When ThIrSb [F4̄3m, cubic] is calculated with GGA-PBE, the energy of formation is -0.92 eV/atom.

When SrCu₂O₂ [I4₁/amd, tetragonal] is calculated with r²SCANh, the energy of formation is -1.55 eV/atom.

When BaCrSe3 [P63/mmc] is calculated with GGA-PBE, the calculated band gap is 0.00 eV.

We ran r²SCAN+rVV10 on Ta4C3O2 [R-3m] and found that its density is 12.85 g/cm³, its cohesive energy is 8.22 eV/atom and its states at Fermi level is 0.02 per eV per atom.